Simulation summary

[PBEsol ΔSCF on r2SCAN+rVV10 geometries] Mo(110), with half a layer of O in threefold hollows (2×1), surface Mo atom (bonded to 2 O and 10 Mo, and to N of the adsorbate; 1.0 Å below the adsorbate-free surface's top heavy atom) beside intact adsorbed ZrCp(NMe2)3, coverage 0.89 per nm² (remark: its lab check passed, but had no case like this; at best metastable, as a reacted form is lower): binding energy of the Mo 3d5/2 photoemission line (zero at the Fermi level, calibrated using one measured line) = 228.27 eV, Mo 3d5/2 core-level shift with respect to the substrate line = 0.38 eV